{"formula": "Cs3RbPo2", "sg": "P-4m2", "xc": "r²SCAN+rVV10", "DOS effective mass md* of the conduction band [m_e]": 0.30, "effective conduction band density of states (300 K) [cm⁻³]": 4.1e+18, "energy distance from the lowest conduction band to the next [eV]": 0.81, "hole effective mass [m_e]": 3.1, "hole density-of-states effective mass [m_e]": 3.5, "effective density of states in the valence band at 300 K [cm⁻³]": 1.6e+20}
{"formula": "Ba2MnInSe5", "sg": "Cmc21", "xc": "r²SCAN+rVV10", "number of electrons in occupied 5p states per Ba atom": 6.0, "DOS-weighted average of E − EF over occupied Ba 5p states [eV]": -12.30, "number of electrons in occupied 3d states per Mn atom": 5.3, "DOS-weighted average of E − EF over occupied Mn 3d states [eV]": -2.93, "number of electrons in occupied 5s states per In atom": 1.0, "DOS-weighted average of E − EF over occupied In 5s states [eV]": -5.66}
{"formula": "cubic AuInGa", "sg": "F-43m, #216", "xc": "r2SCAN", "N(EF) [per eV per atom]": 0.30}
{"formula": "triclinic C16H18OS", "sg": "P-1, #2", "xc": "r²SCAN+rVV10", "NN C–H separation [Å]": 1.08, "shortest C–C distance [Å]": 1.39, "NN O–S separation [Å]": 1.51}